crystal; symmetry; measured; functional; result
Cs2ZnSiO4; Cmc21; -; HSE06; calculated Eg (direct) 5.24 eV
La3Au3Bi4; I-43d; -; HSE06; calculated Eg (direct) 0.80 eV
monoclinic K₂TeCl₆; -; K2TeCl6 (phase not stated): density 2.645 g/cm³; HSEsol; "calculated Eg (direct) 3.73 eV; calculated Eg^SOC 3.37 eV; calculated density 2.60 g/cc; energy relative to the most stable decomposition products -46 meV per atom"
CsLiCd₃Te₄; R3m; -; HSE06; calculated Eg (direct) 1.65 eV